Calculated properties

Compound, System, Theory, Remark, Result
gaseous C2Cl4, name: tetrachloroethylene, B2GP-PLYP-D3(BJ)//ωB97X-D3(BJ), not checked against measurements, vertical detachment energy (VDE) of the anion 2.84 eV
gaseous SOBr2, name: thionyl bromide, ωB97M-V//ωB97X-D3(BJ), not checked against measurements; an electronic state is unsure, vertical detachment energy (VDE) of the anion 4.62 eV
gaseous PtCp(OH), name: (cyclopentadienyl)(hydroxo)platinum, ωB97M-V//ωB97X-D3(BJ), not checked against measurements; spin-contaminated, E(neutral) − E(anion) at the rearranged anion geometry 2.35 eV
gaseous ReBr, name: rhenium monobromide, PBE0-D3(BJ)//ωB97X-D3(BJ), not checked against measurements, vertical detachment energy (VDE) of the anion 1.75 eV
gaseous Ru(OH), name: hydroxoruthenium, PBE0-D3(BJ)//ωB97X-D3(BJ), "not checked against measurements; a ground state's spin is unsure; not a one-electron transition, so may not be a spectrum's first strong band", vertical detachment energy (VDE) of the anion 0.98 eV
gaseous OsBr, name: osmium monobromide, B2GP-PLYP-D3(BJ)//ωB97X-D3(BJ), not checked against measurements, vertical detachment energy (VDE) of the anion 2.39 eV
gaseous Co(O)H2, name: dihydridooxocobalt, CCSD(T)//ωB97X-D3(BJ), not checked against measurements; a ground state's spin is unsure; spin-contaminated, vertical detachment energy (VDE) of the anion 2.31 eV
gaseous CF3CHO, name: trifluoroacetaldehyde, r2SCAN-D4//ωB97X-D3(BJ), not checked against measurements, vertical detachment energy (VDE) of the anion 1.25 eV